Simulation summary

* interstitial carbon at the Σ = 11 (113)[1-10] symmetrical tilt grain boundary in fluorite-type NiSi2, solute coverage of one atom per 0.72 nm²: RPBE (remark: not checked against measurements) change in Griffith work of interfacial separation per solute atom (Rice-Wang, negative if embrittling), solute kept at the site where cleavage finds it -0.03 eV
* the gas-phase reaction Si(NH2)(OMe)3 → Si(NH2)(OMe)2 + OMe: CCSD(T)//PBE0-D3(BJ) (remark: not checked against measurements) BDE_298 520.5 kJ mol⁻¹
* SiBrN(CH3)2_ads → SiN(CH3)2_ads + Br_ads on silicon-terminated NbSi2(10-12): rev-vdW-DF2 Si-Br bond length in the transition state (breaking bond) 2.75 Å, abs(ν_imag) at the TS, rigid slab 58 cm-1, net charge on the adsorbate at the saddle point (Bader partitioning) -0.50 e, zero-point energy contribution to the forward activation barrier -0.04 eV
* gas-phase dissociative ionization e⁻ + TaCl3(OEt) → TaCl3 + OEt⁺ (rearranged) + 2 e⁻: ωB97M-V//ωB97X-D3(BJ) (remark: not checked against measurements; a ground state's spin is unsure; spin-contaminated) 0 K thermochemical limit for the reaction 10.69 eV
* CH3CHCH2 adsorbed on the Rh(111) surface precovered with 4.0 × 10^14 CH3C/cm², in-plane cell area 1.01 nm²: rev-vdW-DF2 smallest bond length between C of the adsorbate and Rh of the surface 2.17 Å, longest C-H bond length in the adsorbate 1.11 Å, longest C–C bond in the adsorbed species 1.51 Å
* dimerized Si(100)-(2×1) with one terminal Si-F bond per dimer atom, etch step (*Ge)(*Si)(*SiF)SiF + HF(g) → (*Si)(*SiF)SiF2 + *GeH (HF breaking the Si-Ge back bond; Ge in place of one of the site's Si neighbours), simulation cell of 1.18 nm²: transition-state theory on HSE06-D3(BJ)//r2SCAN+rVV10 (remark: r2SCAN+rVV10 missed its lab check on barriers) log10 reaction rate (s⁻¹ per free site, from gas, 1 Torr, 25 °C) -17.7, log10 reaction rate (s⁻¹ per free site, from gas, 1 Torr, 250 °C) -8.9, log10 reaction rate (s⁻¹ per free site, from gas, 1 Torr, 600 °C) -4.0, log10(k/s⁻¹) for barrier crossing from the adsorbed state at 25 °C -12.9, log10(k/s⁻¹) for barrier crossing from the adsorbed state at 250 °C -2.2, log10(k/s⁻¹) for barrier crossing from the adsorbed state at 600 °C 3.5
* Mo(110), with half a layer of O in threefold hollows (2×1), surface Mo atom (bonded to 2 O and 10 Mo, and to F of the adsorbate; 1.1 Å below the adsorbate-free surface's top heavy atom) beside intact adsorbed HfF4, coverage 0.89 per nm²: r2SCAN ΔSCF on r2SCAN+rVV10 geometries (remark: its lab check passed, but had no case like this) Mo 3d5/2 binding energy (referenced to the Fermi level, calibrated to one measured line) 228.31 eV, Mo 3d5/2 chemical shift referenced to the substrate's own Mo 3d5/2 line 0.42 eV, initial-state Mo 3d5/2 chemical shift referenced to the substrate signal 0.47 eV, screening component of the substrate-referenced molybdenum 3d5/2 binding-energy shift -0.05 eV
* monoclinic zirconia, carbon–carbon complex (C_O–C_O), charge +4, at a 3-fold site of O, C1 symmetry, local vibrational mode: the 2nd highest of 3: PBEsol at r2SCAN's lattice (remark: its lab check passed, but had no case like this) harmonic vibrational frequency 1058 cm-1
* Co(0001) (clean surface), ordered monolayer of the carboxylic acid C13H26O2 (R-COOH → RCOO* + ½ H2, R = dodecyl), molecular coverage 4.76 nm⁻², 1 per periodic cell: optB88-vdW on rev-vdW-DF2 geometries (remark: not checked against measurements) monolayer formation energy per molecule from the uncoated substrate and the vapor (negative values favorable) -2.50 eV
* zinc-blende GeSi in F-43m, substitutional oxygen on the germanium site (O_Ge), ordered structural model, 1×10²⁰ neutral defects per cm³, oxygen displaced from the lattice site on relaxation, like an interstitial with an adjacent vacancy: PBEsol (partly with r2SCAN force constants) + T-matrix and Boltzmann transport (remark: the same calculation in r2SCAN missed its lab check; from a small supercell, whose images affect the defect strongly; the real, disordered material conducts heat much less well; sensitive to a small gap between the defect's levels) lattice thermal conductivity at 300 K with a boundary scattering length of 20 nm 5.87 W/(m·K), lattice thermal conductivity at 300 K with a boundary scattering length of 100 nm 10.0 W/(m·K), lattice thermal conductivity at 300 K with a boundary scattering length of 1000 nm 16.4 W/(m·K)
* N dangling bond (backed by three Al) with added H near the interface of Al2O3 on Al0.25Ga0.75N(0001), interface 2 (Al2O3 on N-polar Al0.25Ga0.75N(000-1)), 1.3 Å into the Al0.25Ga0.75N: HSE06 (remark: one site in one model; a lower structure may be missing; not checked against measurements) binding energy (positive if bound) relative to interstitial H 5.0 Å into the Al0.25Ga0.75N (Fermi level at the VBM of Al0.25Ga0.75N) 1.11 eV, binding energy (positive if bound) relative to interstitial H 5.0 Å into the Al0.25Ga0.75N (Fermi level at mid-gap of Al0.25Ga0.75N) 3.28 eV, binding energy (positive if bound) relative to interstitial H 5.0 Å into the Al0.25Ga0.75N (Fermi level at the CBM of Al0.25Ga0.75N) 1.65 eV
* atomic H adsorbed on Al/Sc-terminated Al3Sc(111) precovered with 16.4 Al per nm², in-plane cell area 1.16 nm²: optB88-vdW//rev-vdW-DF2 (remark: the same calculation in rev-vdW-DF2 missed its lab check on clean surfaces; the surface itself rearranges) ΔEf (vs. H2(g)) -0.45 eV, adsorption energy difference from the bare surface (positive if weaker) -0.02 eV
* a-In-Ga-O (In:Ga = 2:1) containing an O_i defect, at a site where it rests at charge 0 as a peroxide ion, with O bonded to Ga at 2.14 Å, In at 2.24 Å, In at 2.44 Å, and O bonded to Ga at 2.05 Å, In at 2.23 Å, In at 2.40 Å, In at 2.63 Å, Fermi level at the conduction band minimum, against ½O2: HSE06 (remark: a learned potential made the glass; not checked against measurements, and a related check on crystals missed; one site in one model) defect formation energy, q = 0 1.30 eV, defect formation energy, q = -2 -1.11 eV
* gaseous TaF5(SMe2), name: (dimethyl sulfide)pentafluorotantalum: ωB97X-D3(BJ) vibrational zero-point energy 2.452 eV
* rutile tin dioxide in P4_2/mnm, zinc–nitrogen complex (Zn_Sn–N_O), net charge +3 e: r²SCAN (remark: such values missed their lab check, which had only other elements) Sn 3d initial-state CLS (binding-energy scale, perfect-crystal reference) of one atom at a distance of 3.0 Å from the defect centre 1.28 eV, Sn 3d initial-state CLS (binding-energy scale, perfect-crystal reference) of one atom at a distance of 3.5 Å from the defect centre 1.36 eV, Sn 3d initial-state CLS (binding-energy scale, perfect-crystal reference) of one atom at a distance of 3.7 Å from the defect centre 1.31 eV, Sn 3d initial-state CLS (binding-energy scale, perfect-crystal reference) of one atom at a distance of 3.8 Å from the defect centre 1.29 eV
* amorphous In-Ga-Zn-O (In:Ga:Zn = 10:1:1), O atom (neighbours In at 2.05 Å (which has 4 O), In at 2.05 Å (5 O), In at 2.07 Å (5 O)), quenched, defect-free, sample ID 3: r²SCAN (remark: not checked against measurements; a learned potential made the glass) O 1s XPS binding energy shift (initial-state approximation) referenced to the mean of all O sites in the defect-free film 0.00 eV
* S substituting for Ni at the Σ7 (321)[-111] symmetric tilt grain boundary in CsCl-type NiAl, 1.09 solute atoms per nm²: r²SCAN (remark: not checked against measurements) minimum E_seg with respect to an equivalent bulk NiAl site (negative if bound) -1.66 eV
* aminated monoclinic HfO2(001), with 3.8 bridging NH2 and 3.8 bridging OH per nm², reaction N-H* + MoO2Cl2 → N-MoO2Cl* + HCl (first ligand exchange), A = 1.06 nm² per surface cell: RPBE//r2SCAN+rVV10 (remark: not checked against measurements) precursor-state adsorption energy before reaction (negative = bound) -0.05 eV, reaction energy after desorption of the gaseous product, relative to the separated reactants 1.00 eV, overall reaction energy at the best site found, separated reactants to separated products 0.91 eV, reaction energy ΔE, separated reactants → adsorbed products (before desorption) 1.05 eV, desorption energy of the gaseous product -0.06 eV
* dissociation of adsorbed Si3H8 into adsorbed SiH3SiH2SiH2 and adsorbed H on the Si-terminated (021) surface of C49-TiSi2 (indexed with a < c < b): rev-vdW-DF2 (remark: the barrier may be too low, as DFT didn't follow the whole path) Si-H bond length in the transition state (breaking bond) 2.09 Å, abs(ν_imag) at the TS, rigid slab 325 cm-1, net charge on the adsorbate at the saddle point (Bader partitioning) -0.92 e, zero-point energy contribution to the forward activation barrier -0.08 eV
* wurtzite-type AlN containing Hf at 6.25% of cation sites and charge-balancing cation vacancies at 2.08% of cation sites, single-domain (0001) epitaxial film, -3% biaxial strain, alloy modeled by one Al44Hf3N48 SQS: r2SCAN+rVV10 (remark: this method missed its lab check) out-of-plane d33,f of a substrate-clamped film 2.65 pm/V
* P_S in free-standing monolayer 1T-PtS2: r2SCAN+rVV10 + SOC (remark: such values missed their lab check) (+/0) level relative to the valence band maximum -0.03 eV, (+/0) level's depth below the conduction band minimum 2.04 eV, absolute (+1/0) transition level (vacuum level = 0) -6.63 eV, (0/-) level relative to the valence band maximum 1.17 eV, (0/-) level's depth below the conduction band minimum 0.84 eV, absolute (0/-1) transition level (vacuum level = 0) -5.42 eV
* production of OH⁻ plus Ir(OH)2 by dissociative attachment of a free electron to vapor-phase Ir(OH)3: r2SCAN-D4//ωB97X-D3(BJ) (remark: not checked against measurements; a ground state's spin is unsure) 0 K thermochemical limit for the reaction 1.71 eV
* junction of two bcc W(001) electrodes separated by F at 8.3 atoms per nm², lower layer first, close-packed rows parallel: r²SCAN (remark: this method missed its lab check; an idealized interface; it has moments that may be an artifact) W_sep,min 2.92 J m⁻²
* 4H-silicon carbide, substitutional chromium on the silicon site (Cr_Si), quasi-cubic Si site, spin moment 3 μB in charge state -1 and 4 μB in charge state -2: r²SCAN (remark: one charge would lose its carrier to a band; this method missed its lab check) (-/2-) level relative to the valence band maximum 2.75 eV, (-/2-) level's depth below the conduction band minimum -0.14 eV [expt.: SiC (4H, P63mc): defect level below the conduction band 0.15 eV (for Cr, double acceptor, (-/2-) charge transition, hexagonal site, 51Cr implanted, DLTS), defect level below the conduction band 0.18 eV (for Cr, double acceptor, (-/2-) charge transition, quasicubic site, 51Cr implanted, DLTS)]
* α-cristobalite-type SiO2(101) with 4.9 CH3/nm² attached to surface silicon atoms, surface Si atom (bonded to 3 O, and to O of the adsorbate; 2.3 Å below the adsorbate-free surface's top heavy atom) beside reacted atomic O (turned into CH3O (with CH3 from the slab, on Si)), surface concentration Γ = 0.61 nm⁻²: HSE06 ΔSCF on r2SCAN+rVV10 geometries (remark: its lab check passed, but had no case like this; other products may be lower) Si 2p3/2 binding energy (referenced to the vacuum level of the adsorbate-free surface, calibrated to one measured line) 107.52 eV, Si 2p3/2 chemical shift referenced to the substrate's own Si 2p3/2 line 0.06 eV
* gaseous W(PF3)2, name: bis(trifluorophosphine)tungsten: ωB97M-V//ωB97X-D3(BJ) W(5d) character of the hole left by vertical ionisation 76 %, P(3p) character of the hole left by vertical ionisation 12 %, F(2p) character of the hole left by vertical ionisation 6 %, fraction of the vertically ionized orbital outside the occupied free-atom shells 4 %, RMS radius of the orbital vacated by vertical ionization 1.6 Å
* the gas-phase ion-pair formation e⁻ + TaCl4(OtBu) → TaCl3(OtBu)⁺ + Cl⁻ + e⁻: ωB97M-V//ωB97X-D3(BJ) (remark: not checked against measurements) 0 K thermochemical limit for the reaction 6.54 eV
* boron nitride in F-43m, substitutional antimony on the boron site (Sb_B), net charge +1, 1 unpaired e⁻, 1E20 defects/cc, free-carrier scattering omitted: r2SCAN + T-matrix and Boltzmann transport (remark: this method missed its lab check on dopants that give free carriers; the defect's scattering is probably a little low; leaves out scattering by the defect's spin or reorientation) lattice thermal conductivity at 300 K with a boundary scattering length of 20 nm 52.8 W/(m·K), lattice thermal conductivity at 300 K with a boundary scattering length of 100 nm 118 W/(m·K), lattice thermal conductivity at 300 K with a boundary scattering length of 1000 nm 184 W/(m·K)
* Si_Hf at the head-to-tail 90° (011) DW in o-Hf0.5Zr0.5O2 (Pca21), a twin that exchanges b and c, by the operation (a,c,b), cations ordered in planes that alternate along a, charge 0, defect at (0, 0, 0) of the non-polar parent's cell, one defect per 75 Å² of wall, wall moving with oxygen staying in its cation tetrahedron: LDA on r2SCAN+rVV10 geometries (remark: not checked against measurements; the wall slides freely from some places; only estimated from the clean wall's barrier) largest overall uphill energy for the domain wall to get past the defect, easier of the two directions 0.463 eV, ΔE_barrier for the DW to pass the defect, overall, harder direction 0.465 eV
* 2H-molybdenum diselenide, substitutional germanium on the molybdenum site (Ge_Mo), dopant-favourable growth limit, (Δμ_Ge, Δμ_Mo) = (-0.07, -1.44) eV with respect to the elements: r2SCAN+rVV10 with HSE06 band edges (remark: not checked against measurements) formation energy in the +1 charge state with the Fermi level at the valence band maximum 3.09 eV, formation energy in the 0 charge state with the Fermi level at the valence band maximum 3.12 eV, formation energy in the -1 charge state with the Fermi level at the valence band maximum 3.62 eV, formation energy in the -2 charge state with the Fermi level at the valence band maximum 4.53 eV, defect formation energy at mid-gap 2.92 eV
* scission of the Si-N bond of SiF3-N(SiH3)2 (a Si3N4 model cluster) by H2PO4⁻ in aqueous solution, plus 3 explicit H2O, etchant conc. 1 M, proceeding associatively: PBE0-D3(BJ)/SMD//B3LYP-D4 (remark: this method missed its lab check) Gibbs free energy of the third intermediate (adduct) relative to the separated reactants at 25 °C 4.9 kJ mol⁻¹, free energy of the H-transfer transition state TS4 relative to the isolated reactants at 25 °C 10.8 kJ mol⁻¹, ΔG(separated reactants → adduct Int4) at 25 °C -11.0 kJ mol⁻¹, G(fifth intermediate, adduct) − G(separated reactants) at 25 °C -16.0 kJ mol⁻¹, TS6 Gibbs energy vs. free reactants (Si-N bond rupture, 25 °C) -9.6 kJ mol⁻¹, G_rel of the product complex (25 °C, reference: infinitely separated reactants) -34.1 kJ mol⁻¹
* IGZO in P2/m, substitutional nitrogen on the oxygen site (N_O), Ga and Zn ordered in rows, charge +1, spin 1, on the O site with 2 Ga and 2 Zn at a mean 1.99 Å, about Cs symmetry, nucleus: O with 1 Zn at 1.97 Å and 3 In at 2.17 to 2.18 Å, 2.84 Å from the atom with the most spin, mean of 2 alike: HSE06 (remark: this charge is never the stable one) isotropic ¹⁷O hyperfine constant A_iso -9.38 MHz, ¹⁷O anisotropic HFCC A_aniso (A∥ = A_iso + 2A_aniso) -6.66 MHz, quadrupolar coupling constant χ of oxygen-17 -1.19 MHz, ηQ 0.31, integrated spin magnetization in the atom's Voronoi volume 0.077 electrons, net s-electron spin within the atom's projector augmented-wave sphere 0.003 electrons